Simulation summary

At the HISS level, interstitial C next to interstitial H in diamond cubic Si (space group Fd-3m) (net spin 0 μB at charge +1 and 1 μB at charge 0) (remark: such values missed their lab check) shows a vertical emission energy if radiative (electron capture at charge +1) of 0.57 eV, a vertical photoionization energy (electron release from charge 0) of 0.87 eV, a vertical emission energy if radiative (hole capture at charge 0) of 0.56 eV and a vertical photoionization energy (hole release from charge +1) of 0.86 eV.